1. GaSb [F-43m], recoiling Sb atom, bonded to 4 Ga, 144-atom cell at 0 K, kicked along [-0.2 -1 -0.57], 29° from pointing at a bonded neighbour, on a line that passes 1.3 Å from the Ga atom 2.3 Å ahead, one trajectory after a recoil of 14.3 eV: r2SCAN molecular dynamics displacement of the primary knock-on atom from its lattice site at 7.58 fs 0.36 Å, displacement of the primary knock-on atom from its lattice site at 10 fs 0.47 Å, displacement of the primary knock-on atom from its lattice site at 15.01 fs 0.69 Å, displacement of the primary knock-on atom from its lattice site at 23.38 fs 1.02 Å, displacement of the primary knock-on atom from its lattice site at 33.57 fs 1.33 Å, displacement of the primary knock-on atom from its lattice site at 52.34 fs 1.80 Å